Simulation summary

r2SCAN gives the LuPd₃ (100) surface (#221) a surface energy of 1.74 J/m².
PBEsol against the same mixture relaxed again predicts that Hf3Co2Si3 (Cmcm) (compare: mixture) has an energy in PBEsol above the mixture of its competing phases of 8 meV per atom.
r2SCAN gives Ra₂NdTaO₆ (#225) (remark: 4f moments left out) a magnetic moment of 0.00 μB per atom.
r2SCAN gives Mg₈Sn (#139) a volume of 22.6 Å³ per atom.
r2SCAN+U+rVV10 gives ZnNi9O10 (P-1) a bulk modulus of 217 GPa.
r2SCAN predicts that B20 osmium monosilicide has a formation energy of -0.38 eV per atom. In experiments on it, the formation enthalpy is -65.2 kJ/mol (298 K).
RPBE gives the (103) surface of W2B (I4/mcm) a surface energy of 3.06 J/m².
r2SCAN+rVV10 gives the CaInO₂Cl (001) surface (#12) a semilocal electron affinity of 3.00 eV and a semilocal ionisation energy of 6.45 eV.
r2SCAN gives Ag₈Cu₈Hg₈Ge₇MoS₃₂ (#82) a density of 5.57 g/cm³, an energy above competing phases of 34 meV/atom and a cohesive energy of 3.22 eV/atom.
BEEF-vdW predicts that Sr3Sn5 (Cmcm) has a formation energy of -0.55 eV per atom.
r2SCAN+rVV10 gives ordered Hg₀.₈Cd₀.₂Te₀.₂S₀.₈ (#119) (face: (1 1 10)) a mean surface energy of the equilibrium shape of 0.327 J/m², a share of the equilibrium shape on its main form of face of 28 %, a flatness of the equilibrium shape of 1.32, an elongation of the equilibrium shape of 1, a sphericity of the equilibrium shape of 0.91 and a formation energy of a 5 nm particle of -0.217 eV per atom.
r2SCAN gives Ti₂SiN (#194) a bulk modulus of 194 GPa.